{"formula": "Cd2SnO4", "sg": "Pbam", "case": "(010) surface, 10.0 Å film", "xc": "DFT-LDA", "electron affinity [eV]": 5.71}
{"formula": "B4N3P", "sg": "R-3m", "case": "sheet, 2 layers", "xc": "r²SCAN", "electron affinity [eV]": 2.94}
{"formula": "ordered Ga0.5Al0.5As0.5Sb0.5(11-20)", "sg": "P3m1", "case": "4.2 Å thick film", "xc": "DFT-LDA", "electron affinity [eV]": 4.06}
{"formula": "GaPO4", "sg": "I-4", "case": "(100) surface, 7.4 Å film", "xc": "WC", "electron affinity [eV]": 5.36}
{"formula": "arsenic trisulfide (As2S3)", "sg": "P-1", "case": "sheet, layer count 2", "xc": "PBE+D2", "electron affinity [eV]": 3.58}
{"formula": "KNaH2", "case": "(110) film, about 10 Å thick ({100} on the underlying cubic axes), with Rb for the outermost K", "xc": "LAK", "electron affinity [eV]": 0.46}
{"formula": "HfSnO4", "sg": "Cmmm", "case": "(100) surface, 6.8 Å film", "xc": "optB88-vdW", "electron affinity [eV]": 6.41}
{"formula": "Mg3SSe2(100)", "sg": "I-4m2", "case": "4.1 Å thick film", "xc": "r²SCAN", "electron affinity [eV]": 2.66}
{"formula": "hexagonal La2O2S", "sg": "P-3m1", "case": "(10-11) surface, 6.2 Å film", "xc": "PBEsol+D3(BJ)", "electron affinity [eV]": 1.80}
{"formula": "ordered PbS0.6Se0.4(010)", "sg": "Immm", "case": "9.2 Å thick film", "xc": "GGA-PBEsol", "electron affinity [eV]": 3.69}
{"formula": "ST12 germanium(001)", "case": "H-terminated 5.4 Å slab", "xc": "r²SCAN", "electron affinity [eV]": 3.34}
{"formula": "2H-gallium phosphide(11-20)", "case": "5.8 Å thick film", "xc": "HSE06@PBE", "electron affinity [eV]": 4.30, "observed": "GaP (zincblende, F-43m): electron affinity = 3.8 eV (298 K)"}
{"formula": "In2GaAs2Sb", "sg": "Cm", "case": "(010) surface, 6.4 Å film", "xc": "GGA-PBEsol", "electron affinity [eV]": 4.59}
{"formula": "MgO", "sg": "Fm-3m", "case": "(001) surface, 8.5 Å film", "xc": "PW91", "electron affinity [eV]": 1.75, "observed": "MgO (Fm-3m): electron affinity = 0.85 eV"}
{"formula": "ordered SrSe0.5S0.5(110)", "sg": "P4/mmm", "case": "12.4 Å thick film", "xc": "PBE+D3(BJ)", "electron affinity [eV]": 2.14}
{"formula": "Pb5SSe2Te2", "sg": "R3m", "case": "(11-20) surface, 4.4 Å film", "xc": "PBE0", "electron affinity [eV]": 2.80}